Calculated properties

DFT-r2SCAN run on LaRhPtIn in P-6m2 finished: absorption of a small sphere in water (400 to 700 nm) = 19 μm²/μm³, absorption of a small sphere in water (700 to 1350 nm) = 6.2 μm²/μm³
DFT-r2SCAN run on In2Ga2Ge in P4/mbm finished: absorption of a small sphere in water (400 to 700 nm) = 5.0 μm²/μm³, absorption of a small sphere in water (700 to 1350 nm) = 1.3 μm²/μm³
DFT-r2SCAN run on Ca3Mg2Ni7 in R-3m finished: absorption of a small sphere in water (400 to 700 nm) = 22 μm²/μm³, absorption of a small sphere in water (700 to 1350 nm) = 5.0 μm²/μm³
DFT-r2SCAN run on Mg6Ag5Zn in P2/m finished: absorption of a small sphere in water (400 to 700 nm) = 8.8 μm²/μm³, absorption of a small sphere in water (700 to 1350 nm) = 3.2 μm²/μm³
DFT-r2SCAN run on YSc2Mg5 in I4/mmm finished: absorption of a small sphere in water (400 to 700 nm) = 21 μm²/μm³, absorption of a small sphere in water (700 to 1350 nm) = 6.4 μm²/μm³
DFT-r2SCAN run on ordered W0.5Mo0.5 in Cmmm finished: absorption of a small sphere in water (400 to 700 nm) = 9.5 μm²/μm³, absorption of a small sphere in water (700 to 1350 nm) = 5.1 μm²/μm³
DFT-r2SCAN run on Pd6Au2Zn in C2/m finished: absorption of a small sphere in water (400 to 700 nm) = 18 μm²/μm³, absorption of a small sphere in water (700 to 1350 nm) = 3.8 μm²/μm³
DFT-r2SCAN run on Ru5InSi4 in P4/mmm finished: absorption of a small sphere in water (400 to 700 nm) = 13 μm²/μm³, absorption of a small sphere in water (700 to 1350 nm) = 9.1 μm²/μm³
r2SCAN+rVV10 run on AgGa2Te4 in P-42m finished: absorption of a small sphere in water (400 to 700 nm) = 6.0 μm²/μm³, absorption of a small sphere in water (700 to 1350 nm) = 10 μm²/μm³
DFT-r2SCAN run on GaAlSn in P2_1/m finished: absorption of a small sphere in water (400 to 700 nm) = 4.2 μm²/μm³, absorption of a small sphere in water (700 to 1350 nm) = 1.1 μm²/μm³
DFT-r2SCAN run on HfNb5C6 in C2/m finished: absorption of a small sphere in water (400 to 700 nm) = 19 μm²/μm³, absorption of a small sphere in water (700 to 1350 nm) = 7.6 μm²/μm³
r2SCAN+rVV10 run on BaCuSn2Se4 in Cmcm finished: absorption of a small sphere in water (400 to 700 nm) = 6.3 μm²/μm³, absorption of a small sphere in water (700 to 1350 nm) = 4.5 μm²/μm³
DFT-r2SCAN run on ordered Mg0.8Zn0.2Pd in P4/mmm finished: absorption of a small sphere in water (400 to 700 nm) = 29 μm²/μm³, absorption of a small sphere in water (700 to 1350 nm) = 4.0 μm²/μm³
DFT-r2SCAN run on CaLa2Pd9 in P4/mmm finished: absorption of a small sphere in water (400 to 700 nm) = 11 μm²/μm³, absorption of a small sphere in water (700 to 1350 nm) = 5.0 μm²/μm³
DFT-r2SCAN run on TaFe5 in F-43m finished: absorption of a small sphere in water (400 to 700 nm) = 13 μm²/μm³, absorption of a small sphere in water (700 to 1350 nm) = 3.6 μm²/μm³
DFT-r2SCAN run on PtAuAl4 in P4/mmm finished: absorption of a small sphere in water (400 to 700 nm) = 39 μm²/μm³, absorption of a small sphere in water (700 to 1350 nm) = 1.4 μm²/μm³
DFT-r2SCAN run on Ti5Sn2N3 in R-3m finished: absorption of a small sphere in water (400 to 700 nm) = 19 μm²/μm³, absorption of a small sphere in water (700 to 1350 nm) = 5.0 μm²/μm³
DFT-r2SCAN run on La2MgSn9 in P4/mmm finished: absorption of a small sphere in water (400 to 700 nm) = 11 μm²/μm³, absorption of a small sphere in water (700 to 1350 nm) = 2.0 μm²/μm³
DFT-r2SCAN run on BaIn2Ga2 in I4/mmm finished: absorption of a small sphere in water (400 to 700 nm) = 13 μm²/μm³, absorption of a small sphere in water (700 to 1350 nm) = 4.8 μm²/μm³
DFT-r2SCAN run on TaPt2Cu in Pmmn finished: absorption of a small sphere in water (400 to 700 nm) = 9.8 μm²/μm³, absorption of a small sphere in water (700 to 1350 nm) = 4.0 μm²/μm³
r2SCAN+rVV10 run on Ba2Au4SnBi3 in P-4m2 finished: absorption of a small sphere in water (400 to 700 nm) = 18 μm²/μm³, absorption of a small sphere in water (700 to 1350 nm) = 6.2 μm²/μm³
DFT-r2SCAN run on Al8BC5 in R-3m finished: absorption of a small sphere in water (400 to 700 nm) = 2.3 μm²/μm³, absorption of a small sphere in water (700 to 1350 nm) = 17 μm²/μm³
DFT-r2SCAN run on Sc2Se in C2/m finished: absorption of a small sphere in water (400 to 700 nm) = 18 μm²/μm³, absorption of a small sphere in water (700 to 1350 nm) = 7.8 μm²/μm³
DFT-r2SCAN run on Au5SnSi in P4/mmm finished: absorption of a small sphere in water (400 to 700 nm) = 16 μm²/μm³, absorption of a small sphere in water (700 to 1350 nm) = 3.8 μm²/μm³
r2SCAN+rVV10 run on Ca4La2Sb3O2 in I4/mmm finished: absorption of a small sphere in water (400 to 700 nm) = 9.2 μm²/μm³, absorption of a small sphere in water (700 to 1350 nm) = 2.5 μm²/μm³
DFT-r2SCAN run on Nb2Ni3Ga in P63/mmc finished: absorption of a small sphere in water (400 to 700 nm) = 12 μm²/μm³, absorption of a small sphere in water (700 to 1350 nm) = 3.9 μm²/μm³
DFT-r2SCAN run on Cu2PdSi in I-4m2 finished: absorption of a small sphere in water (400 to 700 nm) = 25 μm²/μm³, absorption of a small sphere in water (700 to 1350 nm) = 4.7 μm²/μm³
DFT-r2SCAN run on Sc3NiRh2Sn3 in P-62m finished: absorption of a small sphere in water (400 to 700 nm) = 12 μm²/μm³, absorption of a small sphere in water (700 to 1350 nm) = 4.5 μm²/μm³
DFT-r2SCAN run on TiPdCuGa in F-43m finished: absorption of a small sphere in water (400 to 700 nm) = 12 μm²/μm³, absorption of a small sphere in water (700 to 1350 nm) = 5.1 μm²/μm³
DFT-r2SCAN run on L12 TiIr3 in Pm-3m finished: absorption of a small sphere in water (400 to 700 nm) = 5.3 μm²/μm³, absorption of a small sphere in water (700 to 1350 nm) = 4.5 μm²/μm³
DFT-r2SCAN run on ZrGa in I41/amd finished: absorption of a small sphere in water (400 to 700 nm) = 16 μm²/μm³, absorption of a small sphere in water (700 to 1350 nm) = 6.2 μm²/μm³
DFT-r2SCAN run on Zr3Zn5 in Cmcm finished: absorption of a small sphere in water (400 to 700 nm) = 19 μm²/μm³, absorption of a small sphere in water (700 to 1350 nm) = 5.2 μm²/μm³